Calculations on orthorhombic Co2NiSi6 [No. 65] with GFN1-xTB (tight binding) yield an energy relative to the I4/mmm order of -2.115 meV/atom.